First-principles data

With r2SCAN+D3(BJ), we obtain for TiHfZrTaSe8 (Cm) a minimum first-shell distance around Hf of 2.608 Å and a largest Hf–ligand distance in the first coordination shell of 2.690 Å.
With r²SCAN, we obtain for hafnium molybdenum tin sulfide (HfMoSn2S8) (C2/m) a minimum first-shell distance around Hf of 2.544 Å and a largest Hf–ligand distance in the first coordination shell of 2.549 Å.
With r²SCAN, we obtain for Ca4HfPtO8 (P2/m) a minimum first-shell distance around Hf of 2.052 Å and a largest Hf–ligand distance in the first coordination shell of 2.122 Å.
Calculations on hafnium tungsten selenide (HfWSe4) (P2/m) with r2SCAN+rVV10 yield a minimum first-shell distance around Hf of 2.637 Å and a largest Hf–ligand distance in the first coordination shell of 2.641 Å.